{"formula": "H-decorated V_N near the interface between SiO2 and the polar GaN surfaces", "case": "distance from interface 2 5.9 Å, within GaN, (000-1) N-face in contact with SiO2", "xc": "HSE06", "remark": "one site in one model; the passivant doesn't stay bonded at the defect; not checked against measurements", "E_b (positive = bound) vs. H_i at 4.8 Å depth in GaN, E_F = (E_V + E_C)/2 of GaN [eV]": 0.76}
{"formula": "bare (0001) surface of hexagonal La2O3", "case": "reaction La(acnac)3* + 3 H* (on O) → La vacancy holding 3 H + La(acnac)3(g) (acnac = 4-iminopent-2-en-2-olate) at a top La atom (originally bonded to 6 O), periodic surface cell, 1.20 nm² in area", "xc": "rev-vdW-DF2//r2SCAN+rVV10", "remark": "not checked against measurements; a state may be metastable; crowded by its periodic images", "desorption energy of the volatile etch product [eV]": 3.19}